Simulation summary

compound, symmetry, case, functional, remark, formation energy [eV]
orthorhombic Rb2Pt3S4, Fmmm, "S_i^0, relative to the pure elements, supercell of 36 atoms", OFR2, doubtful: it includes the strain energy of another functional's geometry, 0.30
cubic WGa4, Im-3m, "Ga_i^0, 25-atom cell, W-rich growth conditions", TM, doubtful: it includes the strain energy of another functional's geometry, 0.21
monoclinic SnHf2MoS8, C2/m, "V_Hf^0, relative to the pure elements, supercell of 24 atoms", PET-OMat-S (machine-learned potential), -, 6.66
tetragonal CdIn2GeN4, I-42m, "V_Ge^0, relative to the pure elements, supercell of 32 atoms", DFT-LDA, doubtful: it includes the strain energy of another functional's geometry, 9.51
ZnInGeN3, P21, "neutral Zn-on-Ge antisite, 36-atom cell, from the pure elements", r2SCAN meta-GGA, -, 3.63
AlBN2, P-4m2, "neutral B interstitial, 32-atom cell, from the pure elements", MS1, doubtful: it includes the strain energy of another functional's geometry, 7.14
Ta2Al, I41/amd, "neutral N interstitial, 24-atom cell, Al-rich", DFT (PBEsol), -, -1.74
Ga8N7P, Cm, "neutral N vacancy (site 4 of 5), 32-atom cell, from the pure elements", r2SCAN meta-GGA, -, 3.12
trigonal Sr3Si5, P31m, "He_i^0, relative to the pure elements, supercell of 24 atoms", HSE06 hybrid DFT, doubtful: it includes the strain energy of another functional's geometry, 0.42
ScTiAl6, P4/mmm, "neutral Sc-on-Al antisite (next to 8 Al and 4 Ti), 32-atom cell, from the pure elements", r2SCAN meta-GGA, -, 0.51
cubic Nb2MoRu, Fm-3m, "V_Ru^0, relative to the pure elements, supercell of 32 atoms", r2SCAN+D3(BJ)+SOC, -, 3.39
Na2ThF6, P321, "neutral Na vacancy, 27-atom cell, from the pure elements", SevenNet-0 (machine-learned potential), -, 5.23
monoclinic Pd4AuAl, C2/m, "H_i^0, relative to the pure elements, supercell of 36 atoms", r2SCAN meta-GGA, -, 0.24
monoclinic Al8N7P, Cm, "V_N^0 (site 1 of 7), relative to the pure elements, supercell of 32 atoms", MACE-MPA-0+D3(BJ) (machine-learned potential), -, 5.43
rhombohedral Ba8RhPt3, R-3m, "V_Ba^0 (next to 2 Pt and 1 Rh), relative to the pure elements, supercell of 24 atoms", r2SCAN meta-GGA, -, 2.59
CeAl2Ge2, P-3m1, "neutral Al vacancy, 30-atom cell, from the pure elements", DFT (PBEsol), -, 0.75